Q: What does r²SCAN give for the point defect Zn(Ga) (site 2 of 8) in ordered GaP0.625As0.375 (P3m1, #156) (substituted fraction x = 1/24)?
A: The lattice parameter along the a axis is 3.890 Å, the c-axis lattice parameter is 25.78 Å, the average distance from the dopant site to its 4 nearest neighbors is 2.374 Å and the relative change in mean atomic volume is -0.172 %.

Q: What does HSE06+D3 give for a sheet of MgBi2F12 (P-1) (2 layers)?
A: The computed band gap E_g is 4.8 eV.

Q: What does vdW-DF-C09 give for the (010) surface of Ta2W4Mo (Cm) (4.5 Å film)?
A: The DOS within ~0.2 eV of E_F is 1.069 states/eV per atom.

Task: estimate the rVV10 result for the point defect v(Se)⁰ (site 2 of 7) in TaW3SSe7 (Pm, #6) (24-site supercell).
Answer: DOS within ~0.4 eV of E_F 0.248 states/eV per atom

Q: What does HSE give for In4HgSe3 (Pmn21, #31) (remark: doubtful: it includes the strain energy of another functional's geometry)?
A: The enthalpy of formation is -0.4 eV/atom.

Task: estimate the GGA-PBEsol result for BaRuPtO6 (P312, #149).
Answer: DOS within ~0.2 eV of E_F 0.441 states/eV per atom, spin polarization near E_F 78.83 %, arithmetic mean of the Voigt and Reuss shear moduli 32.81 GPa, modulus of elasticity (Hill average) 88.34 GPa, elastic stiffness c11 188.3 GPa and elastic stiffness c12 115.4 GPa

Task: estimate the r²SCAN+SOC result for a Pd6Au5Al(001) slab (Immm, #71) (18.7-Å-thick slab).
Answer: DOS within ~0.2 eV of E_F 0.327 states/eV per atom

Q: What does SCAN+rVV10 give for the point defect Pd(Sn) in pyrite-type SnO2 (substituted fraction x = 1/8)?
A: The substitution energy E_sub is 4.0 eV.